## Cs2AuInBr6 (Fm-3m)
SevenNet-0 (machine-learned potential) results
remark: without LO-TO splitting
top zone-centre optical mode: 138 cm-1

## cubic PbNdZnTaO₆ (F-43m)
DFT-PBE results
highest spin magnetic moment among all atomic sites: 2.978 Bohr magnetons

## rhombohedral GePb₂C₂ (R3m)
DFT (LDA) results
near-Fermi-level density of states (DOS, window half-width ≈ 0.2 eV): 0.386 states/eV per atom

## rhombohedral Hf₂Mo₂CN₃ (R-3m)
WC results
near-Fermi-level density of states (DOS, window half-width ≈ 0.2 eV): 0.448 states/eV per atom

## tetragonal ordered CoGa₀.₅Al₀.₅ (P4/mmm), under biaxial strain of +1.6% in the (100) plane, other dimensions fixed
DFT-PBEsol results
near-Fermi-level density of states (DOS, window half-width ≈ 0.2 eV): 0.539 states/eV per atom
average vF: 2.546 10⁵ m/s
energy relative to the unstrained structure: 7.884 meV/atom
average in-plane normal stress (+ tensile, − compressive): 6.442 GPa

## tetragonal LaTeCl (P4/nmm), -3.6% strain applied along the [110] axis
DFT-PBEsol results
electron effective mass m*: 0.39 m0

## rhombohedral Sc₂In₂BN₅ (R3m)
MACE-MPA-0 (machine-learned potential) results
formation enthalpy: -0.3 eV atom⁻¹

## monoclinic IrNiGeSi (Pm)
DFT-PBEsol results
average volume per atom: 14 Å^3/atom

## tetragonal CdZn₃S₂Te₂ (P-4m2)
DFT-r2SCAN results
electron effective mass m*: 0.13 m0

## InSc2AlN4 (P-4m2)
DFT-PBEsol results
modulus of rigidity (Hill average): 47.93 GPa
isotropic Young's modulus in the Voigt–Reuss–Hill (VRH) scheme: 130.3 GPa
single-crystal elastic constant C11: 253.2 GPa
single-crystal elastic constant C12: 83.11 GPa
single-crystal elastic constant C13: 137.3 GPa

## monoclinic manganese phosphorus trisulfide (C2/m), -0.75% strain applied along the [010] axis
rev-vdW-DF2 results
average volume per atom: 20 Å^3/atom

## monoclinic Hg₂CrO₄ (C2/c)
rev-vdW-DF2 results
theoretical energy band gap: 0.9 eV